Computed values

Formula & Space group & System & Theory & Remark & Result & experiment \\
\hline
NH₂- and H-passivated Si(100)-2×1 (one of each per dimer, NH₂ lining one side of the row and H the other) & - & surface N atom (bonded to 2 H and Si, and to Mo of the adsorbate; 0.1 Å below the adsorbate-free surface's top heavy atom; N-Si 1.80 Å, N-adsorbate Mo 2.35 Å) beside intact adsorbed MoO2Cl2, surface coverage 0.85 nm⁻² & r²SCAN+rVV10 & at best metastable, as a reacted form is lower & N–H bond length 1.02 Å & - \\
body-centered cubic vanadium & - & - & HSE & not checked against measurements; this method has a lower state, which isn't used & ρ₀λ figure of merit in the constant-mean-free-path approximation 3.59 ×10⁻¹⁶ Ω m² & - \\
gaseous Ge(OH)(dmamp)⁺ & - & doublet, cation of: (1-dimethylamino-2-methyl-2-propoxo)(hydroxo)germanium & ωB97X-D3(BJ) & - & net atomic charge of germanium in the Hirshfeld scheme 0.58 e; hydroxo ligand Hirshfeld charge q(OH) -0.07 e; Hirshfeld charge on the 1-dimethylamino-2-methyl-2-propoxo ligand 0.50 e; Hirshfeld spin density on Ge 0.59; spin population (Hirshfeld) of the hydroxido ligand 0.15; Hirshfeld spin population on the 1-dimethylamino-2-methyl-2-propoxo ligand 0.25 & - \\
asymmetric 35.4° grain boundary (1 -4 1)/(-11 -4 5) (Σ27) in fcc Al & - & - & r²SCAN & not checked against measurements & grain-boundary energy γ_GB 0.7 J/m2 & - \\
single bismuth adatom on a suspended pristine graphene membrane & - & - & RPBE on r²SCAN+rVV10 geometries & the same calculation in r2SCAN+rVV10 missed its lab check & E_sheet + E_free atom − E_sheet+atom at the most stable site -0.11 eV; E_TS (through-sheet penetration, free atom = 0) 13.39 eV & - \\
Ti(HCl)(NH)Cl₃ on the mixed nitrogen/titanium-terminated TiN (100) surface & - & - & RPBE//rev-vdW-DF2 & the same calculation in rev-vdW-DF2 missed its lab check & formation energy relative to Ti(s), HCl(g), NH₃(g) and H₂(g) -5.55 eV & - \\
aqueous oxidation of the Si-C bond of Si(OH)3-CH3 (a cluster model of a low-k organosilicate) by peracetic acid & - & reactants plus 3 explicit H2O, etchant conc. 1 M, multistep oxidative route & LC-ωPBE-D3(BJ)/SMD//B3LYP-D4 & this method missed its lab check & G(reactant complex) − G(separated reactants) at 25 °C 17.3 kJ mol⁻¹; G_rel of the 1st TS (forming Si–O bond, 25 °C, zero at separated reactants) 104.5 kJ mol⁻¹; ΔG(separated reactants → intermediate adduct) at 25 °C 94.6 kJ mol⁻¹; Gibbs energy of the second transition state relative to the separated reactants (C-O forms, Si-C breaks, O-O breaks and H transfer, 25 °C) 180.7 kJ/mol; Gibbs free energy change from the separated reactants to the product complex at 25 °C -320.5 kJ mol⁻¹ & - \\
MoO2Cl2 adsorbed on bare NiSi(010), in the setting Pnma, whose b is the shortest axis & - & coverage 0.89 per nm², intact & rev-vdW-DF2 & may include a relaxation of the slab itself; the thin slab distorts; the surface is metastable, as it has a lower form & shortest bond from adsorbate Mo to surface Ni 2.62 Å & - \\
Ni on the Si sublattice at the Σ5 (210)[001] symmetric tilt GB of NiSi₂ with the fluorite structure & - & silicon site, 2.4 Å from the GB plane, single antisite in a boundary cell of 1.30 nm² & r²SCAN & not checked against measurements & E_seg relative to a substitutional site in bulk NiSi₂ (negative if bound) -0.10 eV & - \\
clean RuSi(110) surface (CsCl-type structure) & - & slab cell with in-plane area A = 96 Å^2 & r²SCAN + Boltzmann transport & this method missed its lab check on pure metals & non-specularity 1 − p of electron scattering (0 if specular) 0.277; current-direction-averaged slope of film resistivity versus inverse thickness per surface, thick-film limit 9.09 μΩ cm nm; resistivity increase due to surface scattering times film thickness, per surface, for thick films carrying current along [001] 4.47 μΩ cm nm; resistivity increase due to surface scattering times film thickness, per surface, for thick films carrying current along [11̄0] 13.91 μΩ cm nm; complement of the specularity parameter, 1 - p, before structural relaxation (0 for specular scattering) 0.346; Δρ·d per surface, thick-film limit, p = 0 32.80 μΩ cm nm & - \\
hafnium oxide (HfO₂) & Pca2₁, no. 29 & oxygen-site vacancy, charge +1, spin 1/2, on the O site with 3 Hf at a mean 2.10 Å, about C1 symmetry, nucleus: Hf with 6 O at 2.10 to 2.20 Å, with the most spin & HSE & hardly checked against measurements for such a metal; the electron may be partly the host's own; the orbital term is left out, and may be large; the isotropic part lacks core polarization & principal component of A(¹⁷⁷Hf) with the smallest absolute value 180 MHz; hafnium-177 hyperfine interaction tensor eigenvalue with the middle absolute value 183 MHz; ¹⁷⁷Hf A-tensor eigenvalue of largest magnitude 222 MHz & - \\
pristine W(100) & - & one impact of a neutral 8 eV He atom, θ = 0° from the surface normal, impact parameters b_1 = 1.46 Å and b_2 = 1.59 Å (both top-layer W), T_slab = 0 K, depth = 0 at the topmost host atom, negative above & r²SCAN molecular dynamics & one trajectory, not a mean & nearest-neighbor distance d_NN of the projectile at 0.7 fs 3.49 Å; nearest-neighbor distance d_NN of the projectile at 4 fs 2.91 Å; nearest-neighbor distance d_NN of the projectile at 7.4 fs 2.38 Å; nearest-neighbor distance d_NN of the projectile at 10.9 fs 1.91 Å; nearest-neighbor distance d_NN of the projectile at 14.9 fs 1.59 Å; nearest-neighbor distance d_NN of the projectile at 20.5 fs 1.64 Å & - \\
monoclinic (P21/c) ZrO2 with Al on 6.25% of the cation sites and compensating vacancies on 1.56% of the O sites & - & stress-free, one quasi-random Zr30Al2O63 cell & GGA-PBEsol & not checked against measurements & energy above the polar orthorhombic phase (Pca2_1) -45.3 meV per formula unit & - \\
HCOOH adsorbed on bare NiAl(110) & - & coverage 1.08 per nm², intact & r²SCAN+rVV10 & - & substrate deformation energy E_def,sub 0.27 eV; adsorbate contribution to the deformation energy 3.22 eV; interaction energy of the deformed adsorbate and surface -4.40 eV; dispersion component of the adsorption energy from the nonlocal correlation functional -0.25 eV; change in zero-point energy upon adsorption 0.01 eV; highest adsorbate harmonic frequency 3653 1/cm & - \\
gaseous NHtBu⁺ & - & singlet, rearranged, cation of: tert-butylaminyl radical & ωB97X-D3(BJ) & - & C-H distance (min.) 1.096 Å; shortest C-C distance 1.491 Å; C-N distance (min.) 1.292 Å; N-H distance (min.) 1.015 Å & - \\
amorphous In-Ga-Zn oxide (In:Ga:Zn = 4:1:1) & - & In atom (neighbours O at 2.04, 2.07, 2.12, 2.17 and 2.18 Å; nearest metal Zn at 2.98 Å; 2.54 Å from the defect) at interstitial H (charge +1; as a hydroxyl; nearest metals Ga at 2.5 Å, In at 2.5 Å, In at 2.5 Å, Zn at 2.7 Å and In at 3.3 Å) & HSE06 ΔSCF on r²SCAN geometries & not checked against measurements; a learned potential made the glass; without the cell's charged background, about 0.2 eV higher per unit of positive charge & indium 3d core-level binding energy minus its mean value in the film without defects 0.35 eV & - \\
protolytic elimination of CH₄ from In(CH₃)₃ + CH₃OH to form In(CH₃O)(CH₃)₂ in the gas phase & - & - & ωB97M-V//ωB97X-D3(BJ) & this method missed its lab check on activation energies & enthalpy of activation at 298 K (singlet pathway, from separated reactants) 32.1 kJ mol⁻¹ & - \\
adsorbed HBr on a bare α-MoO₃ (010) surface & - & undissociated, 0.77 molecules/nm² & rev-vdW-DF2//r²SCAN+rVV10 & not checked against measurements & adsorption energy, negative when adsorption is favourable -0.14 eV & - \\
gas-phase CO⁺ formation via e⁻ + Mo(CO)₃ → Mo(CO)₂ + CO⁺ + 2e⁻ & - & - & B2GP-PLYP-D3(BJ)//ωB97X-D3(BJ) & not checked against measurements; a ground state's spin is unsure & thermodynamic threshold (T = 0 K) 16.79 eV & - \\
zirconium disilicide (ZrSi₂) & Cmcm, no. 63 & (021) surface, outer planes as cut: Si/Si/Si/Si at depths of 0.0/0.4/1.3/1.6 Å, axes: 3.7 × 14.8 × 3.7 Å & RPBE//rev-vdW-DF2 & not checked against measurements; the surface reconstructs far from this termination & vacuum work function 4.69 eV & ZrSi2 (Cmcm): work function 3.8 eV (298 K) \\
β-Si3N4(0001) with 6.0 NH2 and 6.0 NH per nm² & - & recoil ejection of Si(NH2) from the surface, kick along the outward normal to the group Si(NH2) as a whole, which has 3 Si-N bonds to the surface and whose Si lies 2.27 Å below the highest atom, 1.50 nm² cell at 0 K, one trajectory after a recoil of 22.62 eV & r²SCAN molecular dynamics & - & net rise of the Si(NH₂) over the first 5.4 fs 0.530 Å; net rise of the Si(NH₂) over the first 10.84 fs 1.01 Å; net rise of the Si(NH₂) over the first 17.65 fs 1.54 Å; net rise of the Si(NH₂) over the first 25.56 fs 2.04 Å; net rise of the Si(NH₂) over the first 35.01 fs 2.55 Å; net rise of the Si(NH₂) over the first 45.03 fs 3.02 Å & - \\
the gas-phase reaction GeMe3(dmae) → GeMe3 + dmae & - & dmae: 2-dimethylaminoethoxo & PBE0-D3(BJ) & not checked against measurements & DH_298 (bond dissociation enthalpy) 360.4 kJ mol⁻¹; reaction entropy change at 298 K, 1 bar 196 J/(mol K) & - \\
amorphous In-Ga-Zn oxide (In:Ga:Zn = 1:3:2) & - & O atom (bonded to 2 Ga and 1 Zn; 3.23 Å from the defect) at interstitial H (charge -1; as H on metal; nearest metals Zn at 1.6 Å, Ga at 1.8 Å, Zn at 2.8 Å, Zn at 2.9 Å and Ga at 2.9 Å) & r²SCAN & such values missed their lab check; a learned potential made the glass; usually not the lowest form at this charge & C_Q(¹⁷O) 4.92 MHz; electric-field-gradient (EFG) asymmetry η 0.72 & - \\
amorphous InGaZnO_x (In/Ga/Zn molar ratio 5/1/3) & - & Zn atom (bonded to 4 O; 2.56 Å from the defect) at an O vacancy holding two H (charge +2; as one H on metal and a hydroxyl; the missing O was bonded to 2 In and 1 Zn; nearest metals In at 2.0 Å, In at 2.1 Å, Zn at 2.3 Å, In at 3.2 Å and Zn at 3.3 Å) & LAK on r²SCAN geometries & such values missed their lab check; a learned potential made the glass; the sign means little, as η is near 1 & ⁶⁷Zn quadrupolar coupling constant C_Q -22.0 MHz & - \\